ordered HfSSe₀.₅Te₀.₅ (Pm)
functional: r2SCAN+rVV10
remark: doubtful: the gap is so narrow that the bands may be inverted
effective mass of electrons: 1.18 m0

C₈H₂I₄O₄ (C2/m), pressurized to 4.5 GPa
functional: DFT (r2SCAN)
effective mass of electrons: 0.99 m0

SeO₂ (P2₁2₁2₁), pressurized to 2 GPa
functional: rev-vdW-DF2
effective mass of electrons: 0.76 m0

C₅H₃I₂N (Fmm2), +1.5% uniaxial strain parallel to [100]
functional: rVV10
effective mass of electrons: 0.86 m0

Ba₂PbZr₃O₉ (C2), +2.4% equibiaxial strain in (100)
functional: DFT (r2SCAN)
effective mass of electrons: 0.70 m0

Al2Ti2O7 (Fd-3m)
functional: N12
effective mass of electrons: 0.45 m0

C4H15B11Br6Ge (P-1)
functional: HSE06+D3
effective mass of electrons: 0.98 m0

SeO3 (Cmcm), at 1 GPa
functional: DFT (r2SCAN)
effective mass of electrons: 0.66 m0